Calculated properties

- amorphous phase of In-Ga-Zn-O with 2:3:1 cation stoichiometry, O atom (neighbours Ga at 1.87 Å (which has 3 O), Ga at 1.89 Å (4 O), Ga at 1.91 Å (4 O); 3.02 Å from the defect) at an O vacancy (charge +1; the missing O was bonded to 1 In and 2 Ga; nearest metals Ga at 1.7 Å, In at 2.1 Å, Ga at 2.6 Å, Ga at 2.6 Å and Ga at 3.4 Å): HSE06 on r²SCAN geometries (remark: not checked against measurements; a learned potential made the glass; this form is never the stable one in HSE06) isotropic ¹⁷O hyperfine coupling -61.4 MHz, principal ¹⁷O hyperfine value (smallest in size) -54.6 MHz, principal ¹⁷O hyperfine value (middle in size) -55.2 MHz, principal ¹⁷O hyperfine value (largest in size) -74.6 MHz
- amorphous In-Ga-Zn oxide (In:Ga:Zn = 3:1:1), O atom (neighbours Zn at 1.91 Å (which has 4 O), Zn at 1.99 Å (4 O), Zn at 2.08 Å (4 O), In at 2.27 Å (6 O); 2.49 Å from the defect) at an O vacancy holding two H (charge +1; as two H on metals; the missing O was bonded to 1 In and 3 Zn; nearest metals Zn at 2.0 Å, Zn at 2.1 Å, In at 2.2 Å, Zn at 2.8 Å and Zn at 3.3 Å): LAK on r²SCAN geometries (remark: a learned potential made the glass; the structure isn't a minimum in HSE06; this form is never the stable one in HSE06) isotropic ¹⁷O hyperfine coupling -22.7 MHz, principal ¹⁷O hyperfine value (smallest in size) -0.6 MHz, principal ¹⁷O hyperfine value (middle in size) -0.9 MHz, principal ¹⁷O hyperfine value (largest in size) -66.5 MHz
- amorphous phase of In-Ga-Zn-O with 1:3:6 cation stoichiometry, O atom (neighbours Ga at 1.86 Å (which has 3 O), Zn at 1.95 Å (4 O), Zn at 1.99 Å (4 O), Zn at 2.20 Å (5 O); 2.77 Å from the defect) at an O vacancy (charge +1; the missing O was bonded to 1 Ga and 2 Zn; nearest metals Ga at 1.6 Å, Zn at 1.7 Å, Zn at 2.6 Å, Ga at 3.0 Å and Zn at 3.7 Å): HSE06 on r²SCAN geometries (remark: not checked against measurements; a learned potential made the glass; this form is never the stable one in HSE06) isotropic ¹⁷O hyperfine coupling -33.4 MHz, principal ¹⁷O hyperfine value (smallest in size) -20.1 MHz, principal ¹⁷O hyperfine value (middle in size) -20.4 MHz, principal ¹⁷O hyperfine value (largest in size) -59.8 MHz
- amorphous phase of In-Ga-Zn-O with 1:4:1 cation stoichiometry, O atom (neighbours Zn at 1.98 Å (which has 4 O), In at 2.08 Å (5 O), In at 2.14 Å (6 O); 3.71 Å from the defect) at an O vacancy holding one H (charge 0; as H on metal; the missing O was bonded to 3 Ga; nearest metals Ga at 1.8 Å, Ga at 2.0 Å, Ga at 2.3 Å, In at 2.9 Å and Zn at 3.1 Å): LAK on r²SCAN geometries (remark: not checked against measurements; a learned potential made the glass; the structure isn't a minimum in HSE06; this form is never the stable one in HSE06) isotropic ¹⁷O hyperfine coupling -65.8 MHz, principal ¹⁷O hyperfine value (smallest in size) -51.6 MHz, principal ¹⁷O hyperfine value (middle in size) -51.7 MHz, principal ¹⁷O hyperfine value (largest in size) -94.1 MHz